DFT results

Sn2Pt2S7Te in Cm, +5.4% shear strain between [001] and [010] / r2SCAN / strain energy 4.823 meV/atom / σ_shear 1.224 GPa
SrGeP2O8 in C2/m, +1% uniaxial strain along [010], other dimensions held / PBEsol / strain energy 0.991 meV/atom / longitudinal stress in uniaxial tension (+) or compression (−) 2.577 GPa
InGa2N3 in Imm2, -1% biaxial strain in the (100) plane / PET-MAD-S 1.6 (machine-learned potential) / strain energy 2.900 meV/atom / direction-averaged in-plane stress σip (positive for tension) -3.690 GPa
MgZnPb2As4 in I-4, [100] axis strained uniaxially by +1.2% / PBEsol / strain energy 0.406 meV/atom / longitudinal stress in uniaxial tension (+) or compression (−) 0.398 GPa
AlNbO4 in I4_1md, sheared by +0.75% between the [001] and [100] axes / AM05 / strain energy 0.188 meV/atom / σ_shear 0.812 GPa
Ba3SrHf4O12 in Amm2, (001) plane strained biaxially by +3.6% / r2SCAN (remark: doubtful) / strain energy 35.79 meV/atom / direction-averaged in-plane stress σip (positive for tension) 10.71 GPa
GaAlN2 in P3m1, +2.4% (10-10) biaxial strain, out-of-plane dimension fixed / r2SCAN / strain energy 18.25 meV/atom / direction-averaged in-plane stress σip (positive for tension) 10.79 GPa
LaTeO3F in P-1, +1% uniaxial strain along [100] / PET-OMat-S (machine-learned potential) / strain energy 0.498 meV/atom / longitudinal stress in uniaxial tension (+) or compression (−) 0.859 GPa
BaIrSiO6 in P312, [11-20] axis strained uniaxially by +2% / SevenNet-l3i5 (machine-learned potential) / strain energy 2.221 meV/atom / longitudinal stress in uniaxial tension (+) or compression (−) 2.557 GPa
LaPdCuZn in R3m, (11-20) plane strained biaxially by -2.4% / PET-OMat-S (machine-learned potential) / strain energy 8.555 meV/atom / direction-averaged in-plane stress σip (positive for tension) -2.917 GPa
Ca3As2P in P-62m, [0001] axis strained uniaxially by +0.75% / SevenNet-0 (machine-learned potential) / strain energy 0.244 meV/atom / longitudinal stress in uniaxial tension (+) or compression (−) 0.395 GPa
Sr2Ru4Ge2AsP in Amm2, (100) plane strained biaxially by -1% / MACE-MPA-0 (machine-learned potential) / strain energy 2.032 meV/atom / direction-averaged in-plane stress σip (positive for tension) -1.705 GPa